First-principles data

formula	case	functional	potential energy relative to the perfect crystal at 36.16 fs [eV]	potential energy relative to the perfect crystal at 53.35 fs [eV]	potential energy relative to the perfect crystal at 80.09 fs [eV]	potential energy relative to the perfect crystal at 123.17 fs [eV]	potential energy relative to the perfect crystal at 181.71 fs [eV]	potential energy relative to the perfect crystal at 272.7 fs [eV]
AlF3	recoiling Al atom, α-AlF3 structure, bonded to 6 F, 176-atom cell at 0 K, kicked along [-0.73 1 -0.27 0.68], 43° from pointing at a bonded neighbour, on a line that passes 0.8 Å from the F atom 3.6 Å ahead, one trajectory after a recoil of 29.7 eV	r2SCAN molecular dynamics	15.33	20.72	21.26	17.37	16.16	13.90